InGaZnO4 in the amorphous state, O atom (bonded to 2 Ga and 2 Zn; 4.00 Å from the defect) at an O vacancy holding one H (charge -1; as H on metal; the missing O was bonded to 2 In, 1 Ga and 1 Zn; nearest metals Zn at 1.6 Å, Ga at 2.2 Å, In at 2.4 Å, Ga at 3.1 Å and In at 3.3 Å) / r2SCAN (remark: not checked against measurements; a learned potential made the glass; metals trap two of the electrons, and in HSE06 such forms are almost never as stable as charge +1; without the cell's charged background, about 0.2 eV higher per unit of positive charge; with the core hole its sign may differ) / initial-state O 1s binding-energy shift (relative to its element's mean in the defect-free film): -0.13 eV / initial-state O 1s binding-energy shift (relative to the same atom without the defect): 0.15 eV
In-Ga-Zn oxide (amorphous, 1:2:1 metal atomic ratio), O atom (bonded to 3 In; 2.39 Å from the defect) at interstitial H (charge -1; as H on metal; nearest metals Ga at 1.7 Å, In at 2.1 Å, In at 2.4 Å, Zn at 2.8 Å and In at 3.0 Å) / r2SCAN (remark: not checked against measurements; a learned potential made the glass; usually not the lowest form at this charge; includes a lasting rearrangement of the glass; without the cell's charged background, about 0.2 eV higher per unit of positive charge; with the core hole its sign may differ) / initial-state O 1s binding-energy shift (relative to its element's mean in the defect-free film): -0.50 eV / initial-state O 1s binding-energy shift (relative to the same atom without the defect): -0.36 eV